Calculated properties

A Zn atom (neighbours O at 1.84, 1.87 and 1.96 Å; nearest metal Ga at 3.05 Å; 2.42 Å from the defect) at an O vacancy (charge +2; the missing O was bonded to 2 In and 1 Zn; nearest metals In at 1.9 Å, In at 2.3 Å, Zn at 2.4 Å, Ga at 3.4 Å and Ga at 3.5 Å) in a-InGaZnO₄ was studied in LAK ΔSCF on r²SCAN geometries (remark: not checked against measurements; a learned potential made the glass; includes a lasting rearrangement of the glass; without the cell's charged background, about 0.2 eV higher per unit of positive charge), where its core-electron binding energy shift ΔCEBE of Zn 2p from the Zn mean in the defect-free film equals 0.80 eV.